HSE06 on r2SCAN geometries gives an O atom (bonded to 2 Ga and 2 Zn; to 1 Ga and 2 Zn without the defect; 2.81 Å from the defect) at an O vacancy holding two H (charge +2; as one H on metal and a hydroxyl; the missing O was bonded to 2 In and 2 Zn; nearest metals In at 2.1 Å, In at 2.1 Å, Zn at 2.2 Å, Zn at 2.5 Å and Ga at 3.4 Å) in amorphous InGaZnO₄ cooled from the melt at 3 K/ps (remark: such values missed their lab check; a learned potential made the glass) a quadrupole coupling C_Q of ¹⁷O of 1.77 MHz.
LAK on r2SCAN geometries gives an O atom (bonded to 4 In; 3.79 Å from the defect) at an O vacancy (charge 0; the missing O was bonded to 4 In; nearest metals In at 1.9 Å, In at 2.3 Å, In at 2.5 Å, In at 2.7 Å and Zn at 3.1 Å) in amorphous indium zinc oxide with an atomic In:Zn ratio of 5:1 (remark: such values missed their lab check; a learned potential made the glass; it may ionize in a larger cell) a quadrupole coupling C_Q of ¹⁷O of -2.86 MHz.
LAK on r2SCAN geometries gives an O atom (bonded to 1 Ga and 3 Zn at 1.86 to 2.07 Å) in amorphous In-Ga-Zn oxide (In:Ga:Zn = 1:3:6) (defect-free, quenched sample 6) (remark: such values missed their lab check; a learned potential made the glass) a quadrupole coupling C_Q of ¹⁷O of -2.01 MHz.
r2SCAN gives an O atom (neighbours Ga at 1.89 Å (which has 4 O), Ga at 2.15 Å (5 O), In at 2.22 Å (5 O), In at 2.38 Å (4 O); 2.68 Å from the defect) at interstitial H (charge -1; as H on metal; nearest metals Ga at 1.7 Å, In at 1.8 Å, Ga at 2.7 Å, In at 3.1 Å and Ga at 3.3 Å) in amorphous In-Ga oxide (In:Ga = 1:1) (remark: such values missed their lab check; a learned potential made the glass; usually not the lowest form at this charge; includes a lasting rearrangement of the glass) a quadrupole coupling C_Q of ¹⁷O of 2.67 MHz and a field-gradient asymmetry η of 0.47.